Computed values

We ran ωB97X-D3(BJ) on gaseous GeH2(OMe)⁻ (singlet, anion of: dihydrido(methoxo)germanium) and found that its center-to-ligand Ge-H separation is 1.628 Å, its Ge-O internuclear distance is 1.888 Å, its angle H-Ge-H is 92 deg and its hydrogen–germanium–oxygen angle is 96 deg. We ran r2SCAN + Boltzmann transport with a constant mean free path on D022 NbNi3 (cell and coordinates from the r²SCAN meta-GGA) (remark: not checked against measurements) and found that its orbital magnetoresistance with the field perpendicular to the current (three-axis average, field × mean free path = 100 T nm) is 0.19 %, its orbital magnetoresistance with the field perpendicular to the current (three-axis average, field × mean free path = 1000 T nm) is 13 %, its orbital contribution to the longitudinal magnetoresistance at Bλ = 100 T nm, averaged over x, y and z is 0.16 % and its orbital contribution to the longitudinal magnetoresistance at Bλ = 1000 T nm, averaged over x, y and z is 11 %. We ran r2SCAN-D4/SMD//B3LYP-D4 with no outer waters on the aqueous conversion of [Hf(C6H5O7)(OH)(H2O)3] (distorted capped trigonal prismatic, singlet, ligand bound by 1 alcohol O and 2 carboxyl O, protonated at carboxyl O) to [Hf(C6H6O7)(OH)2(H2O)] (octahedral, singlet, ligand bound by 1 alcohol OH and 2 carboxyl O, protonated at carboxyl O and coordinated alcohol O) (balanced by liquid water; ligand, in any protonation state: citrate) (remark: not checked against measurements) and found that its Gibbs energy change under standard-state conditions at 25 °C is 7.3 kJ mol⁻¹. We ran r2SCAN+rVV10 on r2SCAN geometries on cleavage along a (111) plane doped with Se at Cu sites in Cu (Fm-3m, no. 225) (4.52 Se atoms/nm² (1 per 4 primitive surface cells), charge-neutral supercell, cleaved between atomic layers 2.06 Å apart) (remark: the same calculation in r2SCAN missed its lab check) and found that its segregation energy per Se atom from the bulk to the relaxed fracture surface (negative for an embrittler) is -1.95 eV and its relative change in relaxed cleavage energy compared with the pristine crystal is -37.8 %. We ran r²SCAN on an O atom (bonded to 3 In; 3.89 Å from the defect) at interstitial H (charge -1; as H on metal; nearest metals In at 1.9 Å, In at 2.3 Å, In at 2.7 Å, In at 3.2 Å and Ga at 3.4 Å) in amorphous indium-gallium oxide (1:1 In:Ga) (remark: such values missed their lab check; a learned potential made the glass; usually not the lowest form at this charge) and found that its oxygen-17 quadrupolar coupling C_Q is 4.57 MHz and its quadrupolar asymmetry parameter ηQ is 0.29. We ran r2SCAN-D4/SMD//B3LYP-D4 on Si–Si scission by aqueous NH4⁺/HF2⁻ in SiH2(SiH3)-SiH3 (Si cluster model) (alternative to the most favorable pathway found, direct with no intermediate adduct, 3 additional explicit H₂O, 1 M preformed etchant complex) (remark: this method missed its lab check) and found that its Gibbs free energy barrier at 25 °C (largest rise from the reactants or any preceding minimum) is 107.5 kJ mol⁻¹. We ran ωB97X-D3(BJ) on gaseous MoMe(CO)3⁺ (singlet, cation of: tricarbonyl(methyl)molybdenum) and found that its Mo partial atomic charge (Hirshfeld) is 0.66 e, its Hirshfeld fragment charge of the CH3 ligand is 0.10 e, its lowest Hirshfeld charge on any carbonyl ligand is 0.05 e and its most positive Hirshfeld charge on a single CO ligand is 0.09 e. When a surface Si atom (bonded to 3 Si, and to Al of the adsorbate; 0.3 Å below the adsorbate-free surface's top heavy atom) beside reacted AlMeCl2 (split into AlCl2 (on Si) and CH3 (on Si)) on pristine p(2×2)-reconstructed Si(100) with buckled dimers (surface coverage 0.85 nm⁻²) is calculated with r2SCAN ΔSCF on r2SCAN+rVV10 geometries (remark: its lab check passed, but had no case like this; other products may be lower), the Si 2p3/2 core-electron binding energy (CEBE) from the adsorbate-free substrate's vacuum level on a scale anchored to one measured line is 104.36 eV, the silicon 2p3/2 core-electron binding energy shift (ΔCEBE) from the same level in the substrate is 0.11 eV, the initial-state part of BE(Si 2p3/2) − BE(substrate Si 2p3/2) is 0.05 eV and the relaxation contribution to the Si 2p3/2 chemical shift with respect to the substrate peak is 0.06 eV. When the reaction Hf(NMe2)4 → Hf(NMe2)3* + NMe2* (dissociative adsorption) on bare Mo(110) (1.12 nm² cell) is calculated with RPBE//r2SCAN+rVV10 (remark: r2SCAN+rVV10 missed its lab check on barriers; a higher saddle may lie on the way; the saddle covers only a later part of the step), the surface reaction barrier from the adsorbed reactant, E_act is 0.55 eV, the transition-state energy relative to the separated reactants is 0.47 eV and the Ea,rev is 0.64 eV. When an O atom (neighbours Ga at 1.82 Å (which has 4 O), In at 2.08 Å (5 O), In at 2.23 Å (6 O); 3.39 Å from the defect) at an O vacancy (charge 0; the missing O was bonded to 3 In and 1 Zn; nearest metals Zn at 1.7 Å, In at 1.8 Å, In at 2.2 Å, In at 2.6 Å and Zn at 3.5 Å) in amorphous In-Ga-Zn oxide (In:Ga:Zn = 2:1:1) is calculated with r2SCAN ΔSCF (remark: not checked against measurements; a learned potential made the glass), the O 1s core-level binding energy shift relative to the O average in the defect-free film is 0.13 eV. When gaseous Rh(CO)(CNMe) (name: carbonyl(methyl isocyanide)rhodium) is calculated with CCSD(T)//ωB97X-D3(BJ) (remark: not checked against measurements; a large triples correction), the AEA is 1.59 eV. When gaseous HfCl3(OMe)⁺ (doublet, cation of: trichloro(methoxo)hafnium) is calculated with ωB97X-D3(BJ), the center-to-ligand Hf-Cl separation is 2.280 Å, the Hf-O internuclear distance is 2.142 Å, the min ∠Cl-Hf-Cl is 114 deg, the max. bond angle Cl-Hf-Cl is 116 deg, the smallest chlorine–hafnium–oxygen angle is 103 deg and the largest Cl–Hf–O bond angle is 105 deg. We ran ωB97M-V//r2SCAN+rVV10 on the reaction Al* + 3 F* + 2 CO(g) → Al vacancy + AlF3(CO)2(g) at a top Al atom (originally bonded to 3 O and 3 F) on F-terminated α-Al2O3(0001) (15.3 F/nm²) (surface area of 1.37 nm² per cell) (remark: not checked against measurements) and found that its total reaction energy per atom removed is 3.70 eV. When a carbon-on-oxygen substitution neighboring a hydrogen interstitial defect in o-HfO2 (Pca21, no. 29) (charge -3, at a 4-fold site of O, C1 symmetry, local vibrational mode: the 3rd highest of 4) is calculated with HSE06 at r2SCAN's lattice, the harmonic frequency is 1093 cm⁻¹. We ran r²SCAN on copper interstitial in amorphous SnO2 (q = +2, mean over supercells) (remark: a learned potential made the glass) and found that its Bader charge of Cu at the transition state of migration is 1.12 e, its total magnetisation at the diffusion saddle point is 1 μB, its NN distance of Cu (migration transition state, TS) is 1.81 Å and its elastic strain energy of the glass network at the migration transition state is 3.29 eV. We ran r2SCAN with HSE06 band edges on interstitial N in alpha-Ga2O3 (R-3c) (in the growth that favours it most, with chemical potentials relative to the elements of -1.03 eV for N) (remark: a lower state may be missing; an unsure finite-size correction; not checked against measurements) and found that its formation energy E_f of the defect with charge +5 for a Fermi level at the top of the valence band is -2.44 eV, its formation energy E_f of the defect with charge +4 for a Fermi level at the top of the valence band is -1.10 eV and its formation energy E_f of the defect with charge +3 for a Fermi level at the top of the valence band is 0.10 eV. We ran B3LYP-D4/C-PCM on the transition state in the aqueous oxidation of the Ge-H bond of Ge(GeH3)F2-H (a cluster model of germanium) by peracetic acid (3 further explicit waters, etchant at 1 mol/L, one-step oxidation; at this point: 2 Ge-O bonds form, H-O forms, Ge-H breaks, O-O breaks and 2 H transfers) and found that its germanium–hydrogen separation along the bond to the leaving group is 1.650 Å and its abs(ν_imag) is 853 cm⁻¹. When the intermediate in the aqueous oxidation of the Ge-Te bond of GeH2(OH)-TeGeH3 (a cluster model of GeTe) by Br2 (3 further explicit waters, etchant at 1 mol/L, multistep oxidation; at this point: with the bond whole) is calculated with ωB97M-V/SMD//B3LYP-D4, the WBI of the Ge–Te bond to the leaving group is 0.81, the q_IAO(central Ge) is 0.85 e and the partial charge on the leaving tellurium from intrinsic atomic orbital analysis is 0.51 e. When a Ga atom (bonded to 4 O; 2.67 Å from the defect) at an O vacancy holding two H (charge +2; as one H on metal and a hydroxyl; the missing O was bonded to 3 In and 1 Zn; nearest metals In at 2.0 Å, In at 2.3 Å, In at 2.4 Å, Zn at 2.4 Å and Zn at 3.0 Å) in amorphous InGaZnO4 is calculated with HSE06 on r2SCAN geometries (remark: such values missed their lab check; a learned potential made the glass), the nuclear quadrupole coupling constant C_Q of ⁷¹Ga is 19.2 MHz. When a sulfur-on-arsenic substitution in zinc-blende GaAs (at the chemical-potential limit giving the lowest formation energy, Δμ(S) = -1.55 eV, Δμ(As) = -0.9 eV (elemental references)) is calculated with r2SCAN with HSE06 band edges (remark: not checked against measurements), the formation energy E_f of the defect with charge +1 for a Fermi level at the top of the valence band is -0.17 eV and the formation energy for EF in the middle of the band gap is 0.51 eV. When Co in place of one Ru atom in the top plane of the Ru(0001) surface is calculated with RPBE on rescaled rev-vdW-DF2 geometries (remark: the same calculation in rev-vdW-DF2 missed its lab check on pure metals; reference state: a lower magnetic state may have been missed), the energy change on moving the impurity to this site from an equivalent site 4.2 Å below the surface is -0.21 eV. When the splitting of N2H4* into 2 NH2* on the rhodium (111) facet bearing an acetylacetonate (acac) adlayer of 1.3 ligands per nm² (1.57 nm² cell, acac: acetylacetonate) is calculated with harmonic transition-state theory on RPBE//rev-vdW-DF2, the log10 of the rate constant of the forward reaction in s⁻¹ at 200 °C is 9.5, the log10 of the rate constant of the forward reaction in s⁻¹ at 300 °C is 10.2, the log10 of the rate constant of the forward reaction in s⁻¹ at 400 °C is 10.8 and the log₁₀(k_−1/s⁻¹), reverse step, per site with θ = 1 for each reacting adsorbate, T = 300 °C is 0.3. We ran ωB97X-D3(BJ) on gaseous AlH3 (name: aluminium trihydride) and found that its Al partial atomic charge (Hirshfeld) is 0.49 e and its q_Hirshfeld per H atom is -0.16 e. We ran ωB97M-V/C-PCM//B3LYP-D4 on the aqueous oxidation of the Si-Si bond of SiH(OSiH3)2-SiH3 (a cluster model of silicon's native oxide) by peracetic acid (with 3 extra water molecules treated explicitly, 1 mol L⁻¹ etchant, oxidation via a multistep mechanism) (remark: this method missed its lab check) and found that its Gibbs free energy barrier at 25 °C (largest rise from the reactants or any preceding minimum) is 91.8 kJ mol⁻¹ and its log₁₀(k_TST/s⁻¹) per bond (25 °C, [etchant] = 1 M) is -3.3.